{"formula": "magnesium mercury zinc selenide MgHg2ZnSe4", "sg": "#39", "xc": "HSE", "remark": "doubtful: it includes the strain energy of another functional's geometry", "energy relative to the ordered I-42m structure [meV/atom]": 1.811}
{"formula": "HfTiTl4Al6", "sg": "Amm2", "xc": "HSE", "remark": "doubtful: it includes the strain energy of another functional's geometry", "energy relative to the ordered I-42m structure [meV/atom]": -0.710}